DFT results

LDA gives a neutral Pb vacancy in a sheet of PbO (36-atom cell, O-rich) (remark: doubtful: it includes the strain energy of another functional's geometry) an E$_{f}$ of 1.7 eV. GGA-PBE gives a neutral In-on-Sc antisite in ScInAl2N4 [P3m1] (32-atom cell, from the pure elements) (remark: doubtful: it includes the strain energy of another functional's geometry) an E$_{f}$ of 4.1 eV.